Calculations on rhombohedral Li2HfTeO6 in R3 with HSE06 yield a calculated minimum direct energy gap of 5.55 eV.
With PBE, we obtain for trigonal Si2O3F2 in P321 a calculated minimum direct energy gap of 6.33 eV.
With HSE06, we obtain for MgAgAs-type LuAuSn a calculated minimum direct energy gap of 1.31 eV.
With HSEsol, we obtain for monoclinic InSnI2Cl in Cm a calculated minimum direct energy gap of 2.28 eV, a calculated SOC-corrected band gap of 2.03 eV, a density of 4.07 g/cc and an energy above the convex hull of competing phases of 72 meV/atom.